Calculated properties

Crystal; Space group; Case; Method; Remark; Result
SiGeSe4O12; P-1; -; DFT-LDA; -; calculated bandgap 4.4 eV
Ti2FeH2; I4/mmm; -; MS-PBEl; -; D(E) averaged from about 0.2 eV below to about 0.2 eV above EF 0.240 states/eV per atom
BaCu2P4; I4/mmm; -; HSE06 hybrid DFT; -; enthalpy of formation -0.5 eV atom⁻¹
MgTiF6; Fm-3m; -; PET-MAD-S 1.6+D3(BJ) (machine-learned potential); without LO-TO splitting; top zone-centre optical mode 663 cm⁻¹
ordered Mg0.5Zn0.5Se; I-42d; -; DFT (PBEsol); -; "C13 47.62 GPa; C33 69.65 GPa; C44 29.13 GPa; VRH Poisson's ratio 0.338; polycrystalline longitudinal sound velocity 4.403 km s⁻¹; vt (polycrystal) 2.179 km s⁻¹"
Ca3Al2GaSi2TaO14; C2; -; r2SCAN meta-GGA; doubtful; hole effective mass (harmonic mean over directions) 3.312 mₑ
Al5P2AsN2; I-4m2; -; DFT-LDA; -; hole effective mass (harmonic mean over directions) 0.442 mₑ
MgCd4Se2Te3; R3m; -; DFT-LDA; -; calculated bandgap 0.2 eV
VIr; P21/m; -; HSE06 hybrid DFT; -; "D(E) averaged from about 0.2 eV below to about 0.2 eV above EF 0.676 states/eV per atom; Fermi-surface average of vF 4.379 10⁵ m/s"
CoAlCu; I4mm; -; HSE06 hybrid DFT; -; cell volume per atom 12 Å³/atom
ScCu2Si2; I4/mmm; -; SevenNet-0 (machine-learned potential); -; enthalpy of formation -0.5 eV atom⁻¹
In3PAsSb; Cm; -; PET-OMAD-S (machine-learned potential); without LO-TO splitting; top zone-centre optical mode 303 cm⁻¹
TaWMo2S8; P3m1; on the lattice of TaWV2S8; r2SCAN+D3(BJ); without LO-TO splitting; top zone-centre optical mode 465 cm⁻¹
ordered Mo0.75W0.25O3; Cm; -1.2% biaxial strain in the (001) plane; r2SCAN meta-GGA; without LO-TO splitting; top zone-centre optical mode 1042 cm⁻¹
BeZn3SeTe3; Amm2; -; r2SCAN meta-GGA; without LO-TO splitting; top zone-centre optical mode 458 cm⁻¹
Ca2Zn3O5; R3m; -; OFR2; -; cell volume per atom 14 Å³/atom
KTlPb2Br6; R3; -; MACE-MPA-0 (machine-learned potential); -; min. optical phonon freq. at Γ (imag. as negative) 32.02 cm⁻¹
LaCoNiAs2; I-4m2; -2% uniaxial strain along [001]; HSE06 hybrid DFT; -; magnetic moment per atom 0.4 Bohr magnetons per atom
B1 MgSe; -; +4.5% biaxial strain in the (110) plane, other dimensions held; r2SCAN meta-GGA; -; "average nearest-neighbor distance 2.794 Å; minimum first-shell distance around Mg 2.794 Å; longest Mg bond length in the first coordination shell 2.855 Å"
CaMg5Bi4; P-3m1; -; HSE06 hybrid DFT; -; calculated bandgap 0.5 eV
MgAl2SnO6; R3; +1% biaxial strain in the (0001) plane; rigid-ion Morse (force field); -; cell volume per atom 10 Å³/atom
Al4CO4; Cmc21; +0.5% biaxial strain in the (001) plane; r2SCAN meta-GGA; without LO-TO splitting; top zone-centre optical mode 913 cm⁻¹
half-Heusler HfIrBi; -; -; PET-OMat-S (machine-learned potential); without LO-TO splitting; top zone-centre optical mode 150 cm⁻¹
TaNb; Cmme; -; HSE06 hybrid DFT; -; calculated bandgap 0.0 eV